Calculated properties

| Crystal | Symmetry | Case | experiment | Functional | Remark | Result |
|---|---|---|---|---|---|---|
| hexagonal ThMg₃ | #194 | - | - | r²SCAN | - | ΔEf 0.0 eV per atom |
| La3B2N5 | P21/c | - | - | r²SCAN | - | high-frequency dielectric constant ε∞ (r2SCAN) 6.92 |
| orthorhombic MgZnS₂ | #33 | - | - | r2SCANh | - | magnetization M 0.0 μB/atom |
| tetragonal Pd₃Al₂ | #139 | - | - | r²SCAN | - | λ⟨ω²⟩ (r2SCAN, with any SOC correction) 106 meV²; logarithmic moment ω_log of the Eliashberg spectral function at the r2SCAN level, after any spin-orbit correction 13.8 meV |
| manganese aluminate spinel | #227 | temperature: 100 | - | r2SCAN+U | without scattering by spins | lattice thermal conductivity along the most conductive direction at 100 K (BTE, r2SCAN+U) 169.91 W m⁻¹ K⁻¹; orientation-averaged κph at 100 K with all elements monoisotopic (Boltzmann transport, r2SCAN with a Hubbard U correction) 170.24 W m⁻¹ K⁻¹; lattice thermal conductivity along the a axis at 100 K from the Boltzmann transport equation with r2SCAN+U 169.91 W m⁻¹ K⁻¹; b-axis lattice thermal conductivity κl at T = 100 K from Boltzmann transport theory at the r²SCAN+U level 169.91 W m⁻¹ K⁻¹; κph ∥ c (100 K, BTE, r2SCAN with Hubbard U) 169.91 W m⁻¹ K⁻¹ |
| In3GaSb4 | P-43m | gap: G0W0, wavelength: 365, period: 100, width: 30, height: 150 | - | r2SCAN+rVV10 with the gap of G₀W₀@r2SCAN, with independent particles | - | refractive index n of the film at 365 nm 4.02; k (film, λ = 365 nm) 1.98 |
| rhombohedral TbCu₃S₃ | #148 | - | TbCu3S3 (trigonal, P-3): band gap = 1.62 eV (conductivity) | HSE | 4f levels left out | computed smallest valence-to-conduction band separation at the same k-point 2.47 eV |
| cubic Rh₂CoAl | #225 | (111) slab | - | r²SCAN | - | γ_surf 2.5 J m-2 |
| Ba2ZnTeO6 | Fm-3m | - | - | HSEsol | - | atomic volume 13 A^3/atom |
| monoclinic C₄H₆N₁₀ | #14 | - | - | HSE | - | magnetization M 0.0 μB/atom |
| Sr2YAg5Se6 | C2/m | start: r²SCAN, carriers: electrons | - | G₀W₀@r2SCAN, with spin-orbit coupling where it matters, at 300 K | - | G0W0 electron density-of-states effective mass 0.22 m_0 |
| orthorhombic Rb₂CrO₃ | #64 | - | - | r²SCAN | - | ΔEf -2.0 eV per atom |